Computed values

Calculations on RbAs in P2₁2₁2₁ with hybrid DFT (HSE06) yield a calculated minimum direct band gap of 1.25 eV.
Calculations on CuK₂As in Cmcm with r2SCAN+rVV10 with independent particles and HSE06's gap, at long wavelengths yield a long-wavelength birefringence in the independent-particle approximation of 0.387 and a zero-frequency IPA refractive index n(0) of 2.47.
Calculations on As₅Te₇I in Cm with r2SCAN+D4, averaged at 300 K yield a mean hole effective mass m_h* of 0.49 m0.
With DFT (r2SCAN), we obtain for B2 TiOs in Pm-3m a magnetization M of 0.00 μB per atom.
With DFT (r2SCAN), we obtain for ZnAuLi₆ in Fm-3m a calculated VBM–CBM gap of 0.00 eV.
With r2SCAN's bands with HSE06's correction to the gap (with spin-orbit coupling), we obtain for Au2BrCl in Cmm2 (temperature: 300, carriers: holes, doping: 19) a calculated band gap including spin-orbit coupling of 2.45 eV.
With linear response in r2SCAN, we obtain for CuPt₂B in Cmcm an EPC constant λ of 0.27.
With r2SCAN+rVV10, we obtain for SrHI in P4/nmm an enthalpy of formation of -1.39 eV per atom.